Relaxed structures from a DFT study of these cases:
- a Ga dangling bond (backed by three N) with added S near the interface of Si3N4 on the polar faces of GaN
- a Ga dangling bond (backed by three N) near the interface of Si3N4 on the polar faces of GaN

They can include metastable forms and reference structures, such as a clean host or a free molecule. Learned potentials proposed many of the starting structures, and made any amorphous part.

A periodic cell (Ga75H20N146SSi50, charge -1), relaxed in r2SCAN:
292
Lattice="11.4786 0 0 -0.4415 11.4701 0 -0.2932 -0.2245 23.9293" pbc="T T T"
H 7.233 10.31 0.017
N 10.16 1.234 0.446
N 0.032 6.631 0.544
N 9.184 4.405 0.688
N 1.686 0.436 0.832
N 6.995 1.97 0.79
N 3.838 2.718 0.837
N 0.761 3.57 0.837
N 6.136 4.986 0.763
N 2.169 8.859 0.816
N 10.539 9.637 0.769
N 4.303 11.095 0.782
N 3.059 5.781 0.851
N 8.305 7.358 0.92
N 5.266 8.082 0.879
N 7.417 10.408 1.004
Ga 8.739 2.503 1.247
Ga 10.135 7.842 1.34
Ga 9.233 10.974 1.305
Ga 6.529 0.278 1.439
Ga 3.373 0.905 1.445
Ga 0.404 1.682 1.353
Ga 5.692 3.176 1.397
Ga 10.95 4.879 1.416
Ga 4.754 6.266 1.4
Ga 1.785 7.032 1.353
Ga 0.842 10.185 1.37
Ga 2.584 4.091 1.454
Ga 7.848 5.564 1.456
Ga 7 8.617 1.546
Ga 3.918 9.34 1.479
N 0.357 1.746 3.326
N 8.8 2.511 3.258
N 10.967 4.839 3.333
N 1.693 7.092 3.335
N 10.108 7.85 3.3
N 0.816 10.125 3.343
N 9.223 10.941 3.281
N 6.537 0.201 3.389
N 3.475 0.952 3.393
N 5.657 3.267 3.355
N 2.572 4.01 3.394
N 7.879 5.555 3.373
N 4.817 6.322 3.368
N 7.006 8.615 3.448
N 3.912 9.365 3.396
Ga 7.017 2.003 3.944
Ga 1.682 0.453 3.972
Ga 10.091 1.24 3.978
Ga 3.904 2.741 4.012
Ga 0.804 3.516 3.983
Ga 9.213 4.273 3.978
Ga 6.105 5.037 4.008
Ga 3.027 5.814 3.97
Ga -0.049 6.607 4.01
Ga 8.354 7.34 4.01
Ga 5.234 8.085 4.044
Ga 2.123 8.863 4.002
Ga 10.531 9.65 3.961
Ga 7.46 10.429 3.992
Ga 4.347 11.16 4.039
N 1.687 0.46 5.94
N 10.091 1.228 5.936
N 7.016 1.996 5.905
N 0.809 3.52 5.931
N 9.219 4.281 5.925
N 6.12 5.044 5.944
N 3.026 5.816 5.929
N 8.348 7.35 5.947
N 2.133 8.874 5.943
N 10.527 9.649 5.915
N 7.463 10.415 5.938
N 3.907 2.754 5.957
N -0.062 6.589 5.954
N 5.235 8.097 5.972
N 4.351 11.161 5.978
Ga 6.574 0.217 6.572
Ga 3.451 0.972 6.592
Ga 0.376 1.743 6.597
Ga 8.766 2.499 6.581
Ga 5.686 3.253 6.568
Ga 2.575 4.036 6.576
Ga 10.983 4.795 6.588
Ga 7.888 5.56 6.56
Ga 4.788 6.305 6.594
Ga 1.717 7.09 6.591
Ga 10.106 7.883 6.598
Ga 7.008 8.63 6.57
Ga 3.897 9.367 6.585
Ga 0.809 10.145 6.592
Ga 9.222 10.916 6.6
N 6.575 0.207 8.519
N 3.454 0.975 8.539
N 8.762 2.506 8.528
N 5.691 3.251 8.506
N 2.572 4.038 8.522
N 10.998 4.797 8.537
N 7.888 5.575 8.493
N 4.792 6.294 8.536
N 1.722 7.094 8.529
N 10.112 7.909 8.544
N 7.001 8.634 8.509
N 3.893 9.346 8.513
N 0.814 10.131 8.547
N 0.38 1.746 8.555
N 9.226 10.915 8.554
Ga 9.211 4.308 9.13
Ga -0.048 6.607 9.141
Ga 8.338 7.362 9.123
Ga 5.238 8.088 9.14
Ga 4.35 11.132 9.097
Ga 1.683 0.437 9.195
Ga 10.088 1.235 9.191
Ga 6.996 1.987 9.189
Ga 3.915 2.787 9.151
Ga 0.843 3.519 9.237
Ga 6.135 5.026 9.157
Ga 3.018 5.805 9.204
Ga 2.139 8.867 9.218
Ga 7.455 10.405 9.182
Ga 10.55 9.685 9.285
N 9.207 4.347 11.05
N 8.35 7.387 11.034
N 4.331 11.072 11.006
N 1.679 0.405 11.131
N 10.068 1.251 11.126
N 3.923 2.804 11.073
N 6.149 5.002 11.096
N 3.011 5.8 11.146
N -0.051 6.64 11.058
N 5.25 8.06 11.072
N 7.446 10.401 11.139
N 6.995 1.967 11.153
N 0.844 3.524 11.234
N 2.152 8.844 11.177
N 10.556 9.746 11.311
Ga 3.492 0.954 11.55
Ga 6.483 0.152 11.717
Ga 8.778 2.569 11.702
Ga 10.975 4.867 11.656
Ga 7.873 5.631 11.715
Ga 4.804 6.264 11.712
Ga 10.098 7.904 11.738
Ga 7.004 8.602 11.707
Ga 3.941 9.308 11.748
Ga 0.377 1.695 11.829
Ga 5.67 3.234 11.801
Ga 1.688 7.053 11.824
Ga 2.63 4.032 11.947
Ga 9.13 11.012 11.881
Ga 0.932 10.121 12.008
H 0.258 1.443 13.362
N 6.123 -0.114 13.532
N 8.97 2.954 13.551
N 10.803 5.204 13.584
N 8.087 5.781 13.628
N 5.006 6.15 13.606
N 9.997 7.821 13.635
N 6.988 8.296 13.597
S 3.434 1.112 13.672
N 1.409 7.119 13.742
N 4.035 8.724 13.744
N 5.617 3.237 13.83
N 2.964 4.322 13.823
N 9.032 -0.004 13.938
H -0.01 4.533 14.009
N 1.458 9.782 13.991
H 6.582 3.469 14.081
Si 9.158 4.577 14.076
H 4.235 9.671 14.107
Si 8.398 7.423 14.153
Si 5.483 7.652 14.197
Si -0.213 6.84 14.268
Si 4.585 4.674 14.355
Si 5.436 1.23 14.499
H 0.47 2.625 14.479
Si 2.36 8.353 14.49
H 9.327 10.976 14.492
Si 6.954 11.174 14.631
Si 8.795 1.719 14.714
N 0.555 3.396 15.146
N 7.203 1.368 15.228
Si 2.188 3.898 15.277
Si 0.841 10.605 15.289
N 1.44 0.802 15.634
N 9.214 4.34 15.742
N 10.618 10.625 15.738
N 10.058 1.837 15.938
N 3.338 2.75 15.94
N 5.69 7.662 15.91
N 8.468 7.851 15.866
N 4.673 0.425 16.031
N -0.385 6.788 16.024
N 6.609 10.181 15.964
N 4.715 4.832 16.102
Si 10.613 3.453 16.168
N 2.807 8.056 16.176
Si -0.169 0.787 16.348
Si 3.008 1.16 16.31
H 9.055 5.128 16.355
N 1.952 5.248 16.416
Si 7.041 8.591 16.453
Si 9.804 7.58 16.907
Si 4.374 7.923 16.912
N 1.271 10.008 16.926
H 6.392 2.026 17.039
Si 4.551 3.34 17.006
Si 5.28 10.851 16.967
Si 3.451 5.382 17.213
Si 0.5 5.744 17.161
Si -0.373 10.181 17.342
N 11.065 4.196 17.619
Si 2.515 9.167 17.616
N 4.262 9.548 17.585
N 5.724 2.367 17.74
H 6.804 6.037 17.848
N 2.596 1.337 17.973
N 10.296 8.896 17.977
N -0.171 0.294 18.063
N 9.394 6.425 18.096
N 4.061 6.691 18.111
N 6.888 0.112 18.212
N 3.518 4.012 18.242
N 7.094 8.75 18.172
H 2.022 0.613 18.377
H 8.757 2.117 18.636
N 0.602 6.734 18.604
Si 7.924 5.98 18.8
Si 2.671 2.731 18.947
Si 7.383 10.339 18.906
Si 10.058 3.869 19.058
Si 5.942 1.27 19.157
N 9.629 2.189 19.158
N 8.351 4.415 19.341
Si 10.562 6.498 19.379
N 2.102 8.84 19.357
Si 10.345 0.666 19.463
N 8.975 10.644 19.561
Si 6.496 8.107 19.73
Si 10.112 9.278 19.677
Si 4.27 6.265 19.828
N 4.982 -0.061 19.964
N 1.282 3.019 19.971
Si 1.603 7.259 19.953
N 10.919 4.964 20.085
N 3.781 2.313 20.167
N 5.432 4.899 20.188
N 2.561 5.851 20.288
N 7.498 6.846 20.259
N 9.902 7.749 20.34
N 4.891 7.907 20.291
N 6.632 9.733 20.334
N 6.392 2.469 20.387
Si 7.111 4.031 20.442
N 2.141 0.306 20.535
Si 1.118 4.644 20.615
N -0.028 9.871 20.637
Si 1.718 10.053 20.603
Si 3.775 0.742 20.8
Si 4.891 3.366 20.767
Si 4.782 9.729 20.81
Si 1.13 1.591 21.062
H -0.385 10.688 21.147
N 10.988 0.925 21.163
Si 8.69 7.357 21.48
H 0.171 8.229 21.542
N 0.708 7.362 21.581
N 3.142 9.866 21.692
Si 7.261 10.082 21.925
N 8.362 0.276 22.161
N 7.366 4.296 22.181
N 0.77 4.825 22.327
N 8.204 8.733 22.334
N 4.521 3.64 22.428
N 9.545 6.017 22.375
N 5.533 10.142 22.418
H 7.561 0.813 22.514
N 4.08 0.936 22.481
Si 9.802 1.254 22.509
N 1.675 2.299 22.545
N 10.118 3.029 22.527
H 5.505 6.126 22.569
Si -0.164 6.233 22.651
Si 8.969 4.39 22.84
Si 5.791 4.726 22.941
Si 3.429 2.406 23.044
Si 0.379 3.349 23.044
Si 4.053 10.825 22.961
H 1.936 8.631 23.723
H 10.169 9.392 23.678
H 7.959 7.29 23.839
H 5.012 7.915 23.788

A periodic cell (Ga75H20N146SSi50, net moment 1 μB), relaxed in r2SCAN:
292
Lattice="11.4786 0 0 -0.4415 11.4701 0 -0.2932 -0.2245 23.9293" pbc="T T T"
H 7.229 10.32 0.018
N 10.158 1.245 0.446
N 0.03 6.643 0.545
N 9.183 4.417 0.688
N 1.684 0.446 0.834
N 6.993 1.98 0.792
N 3.837 2.728 0.843
N 0.759 3.581 0.841
N 6.134 4.997 0.767
N 2.167 8.87 0.819
N 10.537 9.648 0.771
N 4.302 11.105 0.785
N 3.057 5.79 0.854
N 8.303 7.369 0.921
N 5.264 8.092 0.882
N 7.415 10.418 1.005
Ga 8.737 2.514 1.248
Ga 10.133 7.854 1.34
Ga 9.23 10.984 1.305
Ga 6.528 0.288 1.442
Ga 3.371 0.915 1.449
Ga 0.402 1.692 1.354
Ga 5.691 3.187 1.401
Ga 10.948 4.891 1.417
Ga 4.752 6.276 1.403
Ga 1.783 7.043 1.354
Ga 0.84 10.195 1.371
Ga 2.582 4.102 1.458
Ga 7.847 5.576 1.457
Ga 6.997 8.627 1.548
Ga 3.916 9.349 1.482
N 0.354 1.755 3.328
N 8.797 2.521 3.26
N 10.965 4.849 3.335
N 1.69 7.102 3.337
N 10.105 7.86 3.301
N 0.813 10.136 3.346
N 9.219 10.951 3.283
N 6.534 0.211 3.393
N 3.473 0.962 3.398
N 5.655 3.276 3.36
N 2.57 4.019 3.399
N 7.876 5.565 3.376
N 4.814 6.332 3.372
N 3.91 9.375 3.4
N 7.003 8.625 3.451
Ga 7.014 2.012 3.944
Ga 1.679 0.463 3.971
Ga 10.088 1.25 3.976
Ga 3.901 2.75 4.013
Ga 0.8 3.526 3.982
Ga 9.21 4.282 3.976
Ga 6.102 5.047 4.007
Ga 3.024 5.824 3.969
Ga -0.053 6.618 4.007
Ga 8.352 7.35 4.009
Ga 5.231 8.095 4.044
Ga 2.12 8.873 4.001
Ga 10.528 9.66 3.959
Ga 7.457 10.439 3.992
Ga 4.345 11.169 4.04
N 1.684 0.47 5.943
N 10.087 1.236 5.938
N 7.012 2.003 5.91
N 0.805 3.53 5.934
N 9.214 4.29 5.927
N 6.117 5.052 5.947
N 3.023 5.825 5.932
N 8.344 7.359 5.949
N 2.13 8.884 5.946
N 10.523 9.659 5.916
N 7.458 10.425 5.942
N 3.904 2.762 5.963
N -0.066 6.598 5.954
N 5.231 8.106 5.976
N 4.347 11.17 5.983
Ga 6.57 0.225 6.571
Ga 3.448 0.979 6.589
Ga 0.371 1.751 6.591
Ga 8.763 2.508 6.576
Ga 5.684 3.262 6.564
Ga 2.572 4.045 6.571
Ga 10.978 4.805 6.582
Ga 7.885 5.569 6.556
Ga 4.784 6.313 6.589
Ga 1.712 7.099 6.584
Ga 10.102 7.892 6.592
Ga 7.005 8.639 6.567
Ga 3.893 9.376 6.583
Ga 0.804 10.155 6.586
Ga 9.217 10.925 6.596
N 6.567 0.214 8.527
N 3.451 0.981 8.548
N 8.759 2.514 8.529
N 5.688 3.26 8.51
N 2.569 4.046 8.526
N 10.992 4.807 8.535
N 7.883 5.583 8.493
N 4.787 6.3 8.537
N 1.717 7.103 8.528
N 10.108 7.917 8.542
N 6.996 8.643 8.511
N 3.89 9.355 8.518
N 0.808 10.141 8.547
N 0.374 1.754 8.556
N 9.218 10.923 8.557
Ga 3.913 2.794 9.136
Ga 9.206 4.316 9.123
Ga 6.133 5.036 9.15
Ga -0.054 6.617 9.133
Ga 8.335 7.37 9.116
Ga 5.235 8.093 9.131
Ga 4.346 11.137 9.097
Ga 1.675 0.445 9.185
Ga 10.082 1.243 9.184
Ga 6.996 1.995 9.179
Ga 0.834 3.528 9.221
Ga 3.012 5.817 9.192
Ga 2.133 8.875 9.205
Ga 7.449 10.412 9.18
Ga 10.544 9.691 9.273
N 9.203 4.355 11.048
N 8.346 7.395 11.031
N 4.32 11.079 11.025
N 1.677 0.418 11.134
N 10.064 1.257 11.126
N 3.922 2.811 11.076
N 6.146 5.011 11.1
N 3.004 5.815 11.146
N -0.057 6.65 11.054
N 5.246 8.06 11.069
N 7.432 10.409 11.147
N 6.995 1.976 11.15
N 0.836 3.534 11.226
N 2.146 8.854 11.169
N 10.551 9.755 11.309
Ga 3.484 0.958 11.517
Ga 10.968 4.879 11.648
Ga 6.48 0.169 11.718
Ga 8.778 2.578 11.699
Ga 7.876 5.64 11.711
Ga 4.799 6.268 11.707
Ga 10.091 7.912 11.732
Ga 6.999 8.604 11.701
Ga 3.935 9.298 11.734
Ga 0.365 1.708 11.821
Ga 5.681 3.244 11.78
Ga 1.675 7.072 11.813
Ga 2.617 4.051 11.894
Ga 9.124 11.017 11.872
Ga 0.923 10.129 11.986
H 0.273 1.468 13.36
N 6.091 -0.034 13.543
N 8.966 2.961 13.55
N 10.803 5.215 13.581
N 8.081 5.785 13.629
N 4.971 6.139 13.613
N 9.994 7.83 13.63
N 6.977 8.289 13.59
S 3.439 1.299 13.669
N 1.408 7.145 13.741
N 4.048 8.72 13.738
N 2.998 4.208 13.809
N 9.014 0.005 13.938
N 5.655 3.229 13.855
H -0.011 4.544 14.004
N 1.528 9.841 13.975
H 6.624 3.476 14.079
Si 9.158 4.586 14.076
H 4.261 9.662 14.105
Si 8.395 7.429 14.151
Si 5.481 7.644 14.199
Si -0.218 6.852 14.267
Si 4.618 4.659 14.375
Si 5.505 1.323 14.537
H 0.463 2.642 14.469
Si 2.378 8.369 14.488
H 9.307 10.975 14.489
Si 6.939 11.191 14.631
Si 8.811 1.726 14.715
N 0.551 3.407 15.142
N 7.221 1.387 15.252
Si 2.176 3.893 15.307
Si 0.857 10.619 15.285
N 1.46 0.815 15.63
N 9.211 4.346 15.742
N 10.633 10.637 15.718
N 10.07 1.846 15.931
N 5.689 7.664 15.909
N 8.465 7.864 15.86
N 6.588 10.187 15.948
N 4.667 0.46 16.006
N 3.335 2.762 15.963
N -0.387 6.799 16.019
N 4.72 4.835 16.111
Si 10.611 3.464 16.172
N 2.808 8.06 16.171
Si -0.157 0.796 16.343
Si 3.002 1.176 16.35
H 9.05 5.133 16.357
N 1.957 5.265 16.398
Si 7.037 8.6 16.45
Si 9.8 7.589 16.905
Si 4.374 7.936 16.911
N 1.274 10.014 16.915
Si 4.547 3.355 17.032
Si 5.275 10.865 16.962
H 6.407 2.055 17.066
Si 3.449 5.402 17.216
Si 0.498 5.758 17.158
Si -0.372 10.188 17.331
N 11.075 4.208 17.616
Si 2.51 9.172 17.619
N 4.252 9.568 17.567
N 5.709 2.367 17.749
H 6.808 6.045 17.843
N 2.585 1.351 17.995
N 10.293 8.907 17.967
N -0.167 0.301 18.051
N 9.396 6.432 18.091
N 4.06 6.707 18.11
N 6.876 0.122 18.203
N 3.503 4.031 18.246
N 7.087 8.765 18.165
H 2.017 0.628 18.407
N 0.606 6.747 18.596
H 8.752 2.133 18.651
Si 7.925 5.989 18.799
Si 7.378 10.352 18.903
Si 2.667 2.749 18.968
N 9.639 2.201 19.145
Si 10.062 3.882 19.06
Si 5.935 1.273 19.172
N 8.353 4.423 19.34
Si 10.564 6.511 19.376
N 2.102 8.853 19.354
Si 10.349 0.677 19.459
N 8.974 10.659 19.547
Si 6.497 8.119 19.729
Si 10.108 9.291 19.671
Si 4.272 6.275 19.835
N 4.979 -0.054 19.965
N 1.281 3.033 19.982
Si 1.603 7.271 19.955
N 10.923 4.979 20.082
N 3.793 2.321 20.164
N 5.431 4.906 20.182
N 2.562 5.865 20.289
N 7.498 6.857 20.254
N 9.9 7.762 20.331
N 4.891 7.919 20.288
N 6.632 9.747 20.331
N 6.398 2.478 20.389
Si 7.116 4.042 20.445
N 2.139 0.319 20.538
Si 1.117 4.659 20.625
N -0.03 9.885 20.625
Si 1.716 10.065 20.604
Si 3.774 0.751 20.808
Si 4.897 3.375 20.775
Si 4.78 9.737 20.816
Si 1.126 1.601 21.072
H -0.389 10.699 21.141
N 10.986 0.935 21.16
Si 8.691 7.369 21.479
H 0.165 8.239 21.535
N 0.704 7.374 21.575
N 3.14 9.878 21.691
Si 7.26 10.095 21.926
N 8.36 0.288 22.157
N 7.366 4.31 22.182
N 0.769 4.838 22.332
N 8.205 8.745 22.328
N 4.521 3.65 22.432
N 9.545 6.03 22.372
N 5.531 10.151 22.417
H 7.559 0.825 22.512
N 4.08 0.947 22.485
Si 9.799 1.266 22.512
N 1.674 2.311 22.55
N 10.119 3.041 22.526
H 5.503 6.136 22.569
Si -0.166 6.246 22.655
Si 8.97 4.402 22.842
Si 5.791 4.737 22.948
Si 0.378 3.361 23.049
Si 4.052 10.836 22.966
Si 3.429 2.416 23.051
H 1.934 8.642 23.726
H 10.168 9.404 23.679
H 7.955 7.299 23.84
H 5.009 7.924 23.792

A periodic cell (Ga75H20N146SSi50, charge +1), relaxed in r2SCAN:
292
Lattice="11.4786 0 0 -0.4415 11.4701 0 -0.2932 -0.2245 23.9293" pbc="T T T"
H 7.209 10.309 0.035
N 10.157 1.227 0.456
N 0.031 6.624 0.533
N 9.173 4.391 0.674
N 6.126 4.967 0.73
N 1.684 0.435 0.826
N 6.991 1.956 0.778
N 3.845 2.717 0.821
N 0.764 3.562 0.831
N 3.055 5.776 0.839
N 2.164 8.858 0.824
N 10.537 9.635 0.778
N 4.296 11.095 0.792
N 8.3 7.351 0.923
N 5.262 8.077 0.885
N 7.41 10.403 1.019
Ga 8.729 2.496 1.261
Ga 10.13 7.839 1.342
Ga 9.228 10.965 1.322
Ga 0.403 1.677 1.366
Ga 5.695 3.166 1.404
Ga 10.945 4.87 1.41
Ga 7.838 5.557 1.444
Ga 4.749 6.259 1.397
Ga 1.784 7.029 1.357
Ga 0.839 10.185 1.382
Ga 6.525 0.276 1.463
Ga 3.364 0.907 1.457
Ga 2.585 4.09 1.456
Ga 3.912 9.334 1.494
Ga 6.994 8.61 1.56
N 0.352 1.747 3.333
N 8.788 2.51 3.266
N 10.961 4.837 3.327
N 1.69 7.093 3.338
N 10.102 7.851 3.3
N 9.215 10.942 3.293
N 6.527 0.205 3.405
N 3.468 0.957 3.401
N 5.65 3.265 3.358
N 2.568 4.009 3.395
N 7.867 5.553 3.364
N 4.811 6.321 3.367
N 3.905 9.37 3.408
N 0.811 10.131 3.353
N 6.997 8.617 3.46
Ga 1.677 0.456 3.987
Ga 10.086 1.243 3.985
Ga 7.006 2.005 3.963
Ga 3.897 2.743 4.023
Ga 0.8 3.518 3.989
Ga 9.204 4.276 3.974
Ga 6.096 5.036 4.011
Ga 3.021 5.813 3.976
Ga -0.055 6.608 4.005
Ga 8.347 7.339 4.006
Ga 2.116 8.867 4.012
Ga 10.527 9.651 3.967
Ga 7.451 10.432 4.004
Ga 5.223 8.087 4.051
Ga 4.336 11.164 4.054
N 10.085 1.238 5.944
N 7 2.003 5.928
N 0.805 3.526 5.943
N 9.209 4.29 5.923
N 3.017 5.818 5.939
N 8.336 7.356 5.945
N 10.521 9.658 5.923
N 1.681 0.469 5.956
N 3.896 2.755 5.973
N 6.107 5.045 5.952
N -0.071 6.596 5.95
N 5.219 8.108 5.983
N 2.125 8.887 5.958
N 7.448 10.427 5.951
N 4.336 11.172 5.996
Ga 6.555 0.222 6.59
Ga 3.44 0.978 6.616
Ga 0.371 1.748 6.607
Ga 8.757 2.508 6.576
Ga 5.665 3.259 6.588
Ga 2.572 4.037 6.592
Ga 10.974 4.805 6.579
Ga 7.876 5.567 6.553
Ga 4.778 6.314 6.592
Ga 1.706 7.099 6.584
Ga 10.095 7.889 6.588
Ga 6.997 8.637 6.566
Ga 3.887 9.382 6.605
Ga 0.801 10.159 6.605
Ga 9.211 10.925 6.596
N 8.752 2.521 8.527
N 5.656 3.257 8.543
N 10.986 4.814 8.531
N 7.869 5.587 8.49
N 4.782 6.313 8.54
N 1.711 7.111 8.526
N 10.097 7.922 8.537
N 6.988 8.648 8.51
N 3.883 9.376 8.547
N 6.547 0.216 8.55
N 3.437 0.982 8.577
N 0.378 1.754 8.577
N 2.574 4.038 8.555
N 0.804 10.158 8.573
N 9.211 10.932 8.554
Ga 9.197 4.326 9.111
Ga 6.119 5.042 9.146
Ga -0.061 6.626 9.126
Ga 8.324 7.375 9.11
Ga 5.229 8.106 9.135
Ga 1.68 0.455 9.244
Ga 10.078 1.25 9.178
Ga 6.99 2.002 9.177
Ga 3.89 2.768 9.209
Ga 0.825 3.538 9.225
Ga 3.007 5.825 9.186
Ga 2.124 8.881 9.216
Ga 7.445 10.417 9.17
Ga 4.324 11.158 9.158
Ga 10.533 9.696 9.265
N 9.188 4.378 11.034
N -0.064 6.672 11.047
N 8.331 7.405 11.028
N 10.057 1.275 11.118
N 6.994 1.991 11.146
N 6.125 5.016 11.1
N 3.002 5.832 11.131
N 5.239 8.086 11.077
N 7.441 10.418 11.135
N 4.293 11.122 11.104
N 1.671 0.433 11.221
N 3.887 2.763 11.193
N 0.821 3.562 11.225
N 2.132 8.866 11.183
N 10.533 9.762 11.297
Ga 10.95 4.905 11.63
Ga 6.501 0.175 11.7
Ga 3.436 0.955 11.747
Ga 8.776 2.601 11.677
Ga 7.858 5.654 11.699
Ga 4.789 6.292 11.695
Ga 10.076 7.922 11.723
Ga 6.996 8.625 11.699
Ga 3.918 9.316 11.742
Ga 0.339 1.747 11.832
Ga 5.673 3.248 11.76
Ga 1.67 7.075 11.811
Ga 2.594 4.086 11.904
Ga 9.129 11.033 11.854
Ga 0.882 10.116 11.998
H 0.23 1.565 13.37
N 6.287 0.034 13.546
N 8.993 3.007 13.524
N 10.775 5.264 13.557
N 8.059 5.816 13.619
N 5.004 6.173 13.598
N 9.983 7.866 13.629
N 6.979 8.34 13.601
N 1.403 7.133 13.742
N 4.015 8.746 13.748
N 2.957 4.348 13.774
N 9.111 0.05 13.934
N 5.639 3.226 13.853
S 3.671 0.667 14.032
H -0.046 4.585 13.976
N 1.384 9.791 13.992
H 6.596 3.541 14.056
Si 9.151 4.632 14.059
Si 8.389 7.455 14.144
H 4.197 9.697 14.109
Si 5.479 7.684 14.184
Si 4.568 4.704 14.321
Si -0.229 6.879 14.254
H 0.427 2.709 14.439
Si 5.697 1.398 14.505
Si 2.332 8.38 14.484
H 9.406 11.025 14.477
Si 8.88 1.781 14.681
Si 7.067 11.225 14.657
N 0.508 3.487 15.101
Si 2.115 4.023 15.211
N 7.33 1.447 15.287
Si 0.729 10.608 15.272
N 1.24 0.844 15.523
N 9.204 4.393 15.729
N 3.199 2.824 15.836
N 10.533 10.601 15.796
N 5.687 7.701 15.899
N 8.475 7.856 15.871
N 10.041 1.9 15.964
N -0.377 6.822 16.017
N 6.678 10.216 15.976
Si 2.768 1.264 16.117
N 4.721 4.824 16.073
Si 10.602 3.513 16.16
N 2.787 8.098 16.18
H 9.033 5.181 16.338
Si 11.199 0.781 16.381
N 5.021 0.852 16.383
N 1.965 5.304 16.415
Si 7.059 8.593 16.453
Si 4.411 3.329 16.865
Si 9.817 7.6 16.913
Si 4.366 7.963 16.889
N 1.259 10.085 16.907
H 6.442 2.099 17.03
Si 5.437 10.847 17.049
Si 3.468 5.41 17.212
Si 0.5 5.784 17.159
N 5.46 1.939 17.346
Si -0.381 10.194 17.382
N 4.262 9.634 17.486
N 11.08 4.221 17.611
Si 2.502 9.224 17.588
N 2.522 1.372 17.83
H 6.825 6.064 17.817
N 10.317 8.894 18.013
N -0.194 0.307 18.082
N 9.413 6.441 18.095
N 4.088 6.716 18.092
N 3.556 3.981 18.198
N 7.081 8.767 18.177
N 6.949 0.117 18.288
H 2.038 0.604 18.271
N 0.606 6.749 18.605
H 8.755 2.118 18.683
Si 7.941 5.993 18.775
Si 2.667 2.698 18.898
Si 10.068 3.875 19.048
Si 7.428 10.315 18.973
Si 5.899 1.132 19.246
N 9.639 2.197 19.179
N 8.356 4.417 19.292
N 2.12 8.859 19.33
Si 10.572 6.498 19.391
Si 10.348 0.673 19.5
N 9.001 10.635 19.606
Si 6.505 8.094 19.74
Si 10.13 9.264 19.714
Si 4.278 6.271 19.819
Si 1.615 7.263 19.939
N 4.968 -0.152 19.983
N 3.852 2.217 20.035
N 1.332 3.013 19.965
N 5.433 4.896 20.131
N 10.935 4.956 20.076
N 6.384 2.497 20.181
N 2.578 5.846 20.249
N 7.5 6.825 20.249
N 4.892 7.899 20.29
Si 7.12 4.049 20.398
N 9.901 7.737 20.359
N 6.647 9.705 20.367
N 2.139 0.296 20.486
Si 1.131 4.637 20.611
Si 1.723 10.04 20.602
Si 4.873 3.36 20.678
N -0.012 9.854 20.665
Si 3.763 0.695 20.802
Si 4.774 9.663 20.862
Si 1.138 1.58 21.058
N 11.002 0.912 21.175
H -0.367 10.675 21.174
Si 8.692 7.328 21.496
H 0.195 8.213 21.543
N 0.723 7.34 21.561
N 3.13 9.85 21.704
Si 7.266 10.052 21.963
N 7.365 4.24 22.135
N 8.363 0.254 22.182
N 4.522 3.6 22.346
N 0.784 4.808 22.316
N 9.546 5.984 22.361
N 8.196 8.694 22.353
N 5.522 10.111 22.437
N 4.086 0.921 22.461
Si 9.807 1.238 22.539
N 1.688 2.285 22.531
N 10.129 3.011 22.522
H 5.512 6.085 22.52
H 7.59 0.758 22.64
Si -0.157 6.214 22.651
Si 8.97 4.359 22.83
Si 5.788 4.688 22.912
Si 3.434 2.391 23.036
Si 0.387 3.335 23.043
Si 4.046 10.813 22.983
H 1.932 8.633 23.732
H 10.175 9.397 23.686
H 7.948 7.301 23.844
H 5.009 7.916 23.796
